Computed values

compound	space group	system	theory	result
intermetallic TiRh7	Fm-3m	under biaxial strain of +3% in the (001) plane, other dimensions fixed	DFT-HSE06	lowest Γ-point phonon frequency excluding acoustic modes (imaginary reported as negative) 103.1 cm⁻¹
ordered Ta0.5Nb0.5Ni	P4/mmm	-	PET-OMat-S (machine-learned potential)	lowest Γ-point phonon frequency excluding acoustic modes (imaginary reported as negative) 63.92 cm⁻¹
InGaAlAs3 (indium gallium aluminum arsenide)	Imm2	-	DFT-r2SCAN	lowest Γ-point phonon frequency excluding acoustic modes (imaginary reported as negative) 62.15 cm⁻¹; lattice thermal conductivity at room temperature, averaged over x, y and z 21.42 W/(m K); orientation-averaged phonon thermal conductivity at room temperature for isotopically pure material 21.57 W/(m K)
BaAsF	Cmcm	-	DFT-PBEsol	lowest Γ-point phonon frequency excluding acoustic modes (imaginary reported as negative) 79.27 cm⁻¹
TeO3	R-3c	-1.5% uniaxial strain along [0001]	DFT-PBEsol	lowest Γ-point phonon frequency excluding acoustic modes (imaginary reported as negative) 201.0 cm⁻¹; lattice thermal conductivity at room temperature, averaged over x, y and z 48.78 W/(m K); phonon thermal conductivity perpendicular to the c-axis at room temperature 42.19 W/(m K); c-axis component of the lattice thermal conductivity tensor at room temperature 61.95 W/(m K); orientation-averaged phonon thermal conductivity at room temperature for isotopically pure material 50.44 W/(m K)
Cd2Al2Se5 (cadmium aluminum selenide)	P-3m1	-	PBEsol+D3(BJ)	lowest Γ-point phonon frequency excluding acoustic modes (imaginary reported as negative) 31.30 cm⁻¹
RbSrMgIn	F-43m	-	DFT-PBEsol	lowest Γ-point phonon frequency excluding acoustic modes (imaginary reported as negative) 46.60 cm⁻¹
BaCo2Sb2 (barium cobalt antimonide)	I4/mmm	using the BaRh2Sb2 cell parameters	PET-OMat-S (machine-learned potential)	lowest Γ-point phonon frequency excluding acoustic modes (imaginary reported as negative) 60.57 cm⁻¹
CdBe3S3Se	Pmm2	uniaxial strain ε = -1.5% along [100]	DFT-HSE06	lowest Γ-point phonon frequency excluding acoustic modes (imaginary reported as negative) 69.91 cm⁻¹
W4TaN5 (tungsten tantalum nitride)	P-6m2	-	MACE-MPA-0 (machine-learned potential)	lowest Γ-point phonon frequency excluding acoustic modes (imaginary reported as negative) 67.23 cm⁻¹
MoNb6In	Pm-3	-	SOGGA11	lowest Γ-point phonon frequency excluding acoustic modes (imaginary reported as negative) 94.90 cm⁻¹
intermetallic WCuNi2	I-4m2	-	DFT-HSE06	lowest Γ-point phonon frequency excluding acoustic modes (imaginary reported as negative) 168.4 cm⁻¹